## Co at the Σ17 (410) symmetric tilt grain boundary about [001] in fcc Cu, substituting for Cu, 1.26 solute atoms per nm²
r2SCAN meta-GGA results
d_min(Co-Cu): 2.59 Å
Bader charge q_B of the Co impurity: 0.32 e
solute-induced expansion normal to the boundary (relative to the clean boundary): 0.00 Å
cobalt solute magnetic moment: 1.99 Bohr magnetons